Computed values

compound; system; theory; remark; peak energy of the O K-edge absorption (5th of 5 peaks) [eV]
amorphous In-Ga-Zn-O (In:Ga:Zn = 2:1:1); O atom (neighbours In at 2.17 Å (which has 6 O), In at 2.18 Å (5 O), In at 2.19 Å (5 O), In at 2.24 Å (6 O)), defect-free, quenched sample 3, 1 eV broadening, energy scale calibrated to ZnO's measured peak; r²SCAN with a full core hole; "such values missed their lab check; a learned potential made the glass"; 545.2
amorphous InGaZnO₄; O atom (neighbours Ga at 1.88 Å (which has 4 O), Zn at 2.06 Å (6 O), Ga at 2.15 Å (5 O), In at 2.18 Å (5 O)), defect-free, quenched sample 7, 1 eV broadening, energy scale calibrated to ZnO's measured peak; r²SCAN with half a core hole; "such values missed their lab check; a learned potential made the glass"; 546.8
amorphous In-Ga-Zn oxide (In:Ga:Zn = 4:1:1); "O atom (neighbours Zn at 1.94 Å (which has 5 O), In at 2.04 Å (6 O), In at 2.05 Å (5 O); 3.16 Å from the defect) at an O vacancy (charge 0; the missing O was bonded to 3 In and 1 Zn; nearest metals In at 1.9 Å, In at 2.0 Å, In at 2.4 Å, Zn at 2.7 Å and Ga at 3.6 Å), 1 eV broadening, energy scale calibrated to ZnO's measured peak"; r²SCAN with half a core hole; "such values missed their lab check; a learned potential made the glass; it may ionize in a larger cell"; 543.2
amorphous In-Ga-Zn-O (In:Ga:Zn = 2:1:2); "O atom (neighbours Zn at 2.00 Å (which has 4 O), Zn at 2.03 Å (4 O), In at 2.08 Å (4 O), In at 2.20 Å (5 O); 2.93 Å from the defect) at an O vacancy (charge 0; the missing O was bonded to 2 In and 2 Zn; nearest metals Zn at 1.8 Å, In at 1.9 Å, Zn at 2.2 Å, In at 2.5 Å and In at 2.9 Å), 1 eV broadening, energy scale calibrated to ZnO's measured peak"; LAK with a full core hole on r²SCAN geometries; "such values missed their lab check; a learned potential made the glass; it may ionize in a larger cell"; 547.4